An O atom (in AlClHO; bonded to H and Al; accepting an H bond from O) of the adsorbed product of the step O-AlCl2* + H2O → O-AlCl(OH)* + HCl (earlier: AlCl3 monomer binds at O-H and loses Cl as HCl) on hydroxylated hexagonal La2O3(0001), with 10.0 OH per nm² (coverage 0.83 per nm²) was studied in r2SCAN on r2SCAN+rVV10 geometries (remark: one of several forms of this termination; the surface is metastable, as it has a lower form; the product may have lower forms), where its Bader charge of O (ground state) equals -1.47 e. An O atom (in C10H28GeO2SbSi2; bonded to C and Ge; accepting an H bond from O; one of 2 alike) of the adsorbed product of the step O-Ge(OEt)3* + Sb(SiMe3)3 → O-Ge(OEt)2(Sb(SiMe3)2)* + SiMe3(OEt) (earlier: Ge(OEt)4 binds at O-H and loses OEt as EtOH) on α-cristobalite SiO₂(101) surface with 4.9 single silanol groups per nm² (adsorption density 0.61 nm⁻²) was studied in r2SCAN on r2SCAN+rVV10 geometries (remark: the product may have lower forms), where its Bader charge of O (ground state) equals -1.19 e. Within r2SCAN on r2SCAN+rVV10 geometries, an O atom (in C9H21O3Ti; bonded to C and Ti, and to Al of the surface; one of 2 alike) of the adsorbed product of the step O-H* + Ti(OiPr)4 → O-Ti(OiPr)3* + iPrOH on α-Al₂O₃(0001) chlorinated to 5.1 terminal Cl and 5.1 bridging OH per nm² (adsorption density 0.73 nm⁻²) (remark: the product may have lower forms) is found to have a Bader charge of O (ground state) of -1.26 e, a Bader charge of O (with the core hole, counting its charge) of -0.77 e, an adsorbate's gain of Bader electrons with the core hole (which overstates the charge transfer) of 0.22 and a range of the initial-state O 1s shifts over the like atoms (highest less lowest) of 0.14 eV. Within r2SCAN on r2SCAN+rVV10 geometries, an O atom (in CHO2; bonded to C, and to Ga of the surface; one of 2 alike) of the adsorbed product of the step OH* + HCOOH → O2CH* + H2O on hydroxylated β-Ga2O3(010), with 5.8 terminal OH and 5.8 bridging OH per nm² (coverage 0.73 per nm²) (remark: the product may have lower forms) is found to have a Bader charge of O (ground state) of -1.21 e, a Bader charge of O (with the core hole, counting its charge) of -0.69 e, an adsorbate's gain of Bader electrons with the core hole (which overstates the charge transfer) of 0.19 and a range of the initial-state O 1s shifts over the like atoms (highest less lowest) of 0.14 eV.